Simulation summary

PBEsol gives Ti$_{4}$Ru$_{5}$Al (P4/mmm) a density of states within about 0.2 eV of the Fermi level of 0.252 states/eV per atom. WC gives CoAu5In2Bi2 (P3m1) (remark: doubtful) a density of states within about 0.2 eV of the Fermi level of 0.460 states/eV per atom.